DFT results

Ni<sub>3</sub>Au electrode on Al<sub>2</sub>O<sub>3</sub> by r²SCAN (remark: a learned potential made the glass; this method failed a lab check: effective work function on HfO₂) → effective workfunction Φ<sub>eff</sub> 4.529 eV
largely disordered Y3Ru on amorphous HfO2 by r²SCAN (remark: a learned potential made the glass; this method failed its lab check) → effective workfunction Φ<sub>eff</sub> 3.441 eV
largely disordered Sr electrode on ZrO<sub>2</sub>, with 7 interfacial O atoms per nm² by r²SCAN (remark: a learned potential made the glass; this method failed its lab check) → effective workfunction Φ<sub>eff</sub> 3.509 eV
InSn electrode on HfO<sub>2</sub> by r²SCAN (remark: a learned potential made the glass; this method failed a lab check: effective work function on HfO₂) → effective workfunction Φ<sub>eff</sub> 4.021 eV
crystalline W<sub>3</sub>TaC<sub>4</sub> electrode on HfO<sub>2</sub>, with 7 interfacial O atoms per nm² by r²SCAN (remark: a learned potential made the glass; this method failed its lab check) → effective workfunction Φ<sub>eff</sub> 4.350 eV
crystalline NbTa electrode on HfSiO<sub>4</sub>, with 4.5 interfacial O atoms per nm² by r²SCAN (remark: a learned potential made the glass; this method failed its lab check) → effective workfunction Φ<sub>eff</sub> 4.249 eV
BaCo electrode on HfO<sub>2</sub> by r²SCAN (remark: a learned potential made the glass; this method failed a lab check: effective work function on HfO₂) → effective workfunction Φ<sub>eff</sub> 3.176 eV
crystalline NbTc electrode on ZrO<sub>2</sub>, with 7 interfacial O atoms per nm² by r²SCAN (remark: a learned potential made the glass; this method failed its lab check) → effective workfunction Φ<sub>eff</sub> 4.231 eV
largely disordered Al3Lu on amorphous HfO2 with 4.5 O/nm² between them by r²SCAN (remark: a learned potential made the glass; this method failed its lab check) → effective workfunction Φ<sub>eff</sub> 3.588 eV
crystalline NbAlN2 on amorphous Al2O3 with 7 O/nm² between them by r²SCAN (remark: a learned potential made the glass; this method failed its lab check) → effective workfunction Φ<sub>eff</sub> 5.037 eV
Ta3In on amorphous Al2O3 by r²SCAN (remark: a learned potential made the glass; this method failed a lab check: effective work function on HfO₂) → effective workfunction Φ<sub>eff</sub> 4.098 eV
Cd<sub>3</sub>Zn electrode on Al<sub>2</sub>O<sub>3</sub> by r²SCAN (remark: a learned potential made the glass; this method failed a lab check: effective work function on HfO₂) → effective workfunction Φ<sub>eff</sub> 3.729 eV